DFT results

[PBEsol on HSE06 geometries] monoclinic HfO2 (P21/c), N on O's site next to N on O's site, charge -1, spin 1/2, on the O site with 4 Hf at a mean 2.20 Å and the O site with 4 Hf at a mean 2.20 Å, about Ci symmetry (remark: this charge is never the stable one): net unpaired spin on all hafnium atoms combined = 0.07 electrons, net unpaired spin on all nitrogen atoms combined = 0.78 electrons, net unpaired spin on all oxygen atoms combined = 0.16 electrons